r²SCAN+rVV10 shifted to the HSE06 gap gives RuCdKCl6 in P312 a refractive index at 589 nm (E ⊥ c) of 2.02 and a c-axis refractive index at 589 nm of 1.82.
r²SCAN+rVV10 shifted to the HSE06 gap predicts that Tl3Y2PuTe6 in C2/m has a refractive index at 589 nm at 37° to the c axis of 3.18, a b-axis refractive index at 589 nm of 3.21 and a refractive index at 589 nm for light polarized at 20° to a of 3.25.
r²SCAN shifted to the HSE06 gap gives ZnAu2O4 in I41/amd a refractive index at 589 nm (E ⊥ c) of 2.55 and a c-axis refractive index at 589 nm of 1.99.
r²SCAN+rVV10 shifted to the HSE06 gap predicts that AlGeTe in R-3m has a refractive index at 589 nm (E ⊥ c) of 3.43 and a c-axis refractive index at 589 nm of 3.20.